First-principles data

HfGe2Si3N8 in C2 | SevenNet-0 (machine-learned potential) (remark: without LO-TO splitting) | highest zone-center phonon frequency: 914 cm-1
Nb3Ti2N5 in I4/mmm | PET-OMat-S (machine-learned potential) (remark: without LO-TO splitting) | highest zone-center phonon frequency: 557 cm-1
InGa5P6 in Cm, +3% biaxial strain in the (001) plane | r2SCAN+D3(BJ)-ATM (remark: without LO-TO splitting) | highest zone-center phonon frequency: 372 cm-1
Zn3As2S2Cl8 in C2/m | PET-MAD-S 1.6 (machine-learned potential) (remark: without LO-TO splitting) | highest zone-center phonon frequency: 399 cm-1